We ran r²SCAN+D4 on the (0 1 0) surface of GaAlAsP (Cm) (d<sub>slab</sub> = 11.8 Å) and found that its electron affinity χ is 4.20 eV.